LuO6SbSr2 (space group P21/c, No. 14), temperature: 300, mass of: Sb, mass: 209.0; Boltzmann equation in PET-MAD, on a structure that the potential relaxed and DFT didn't, with Sb's mass set to 209; off-diagonal share of the phonon thermal conductivity at room temperature (BTE, machine-learned force field, mass of one atomic species changed) 9 %; relative contribution of four-phonon processes to the scattering of heat-carrying modes at room temperature, from the Boltzmann transport equation with a machine-learned potential and one element's atomic mass modified 4 %; mean free path above which phonons carry half of the heat at room temperature (Boltzmann transport equation, machine-learned potential, altered mass for one element) 27.0 nm
AsCu3Ga4Se6 (space group R3, No. 146); r²SCAN; formation energy per atom -0.56 eV atom⁻¹
Li2N2Ta (space group P-3m1, No. 164); r²SCAN; cell volume per atom 9.3 Å³/atom
Zn4AlPS4 (space group I-4); r²SCAN; conduction-band effective mass 0.21 m0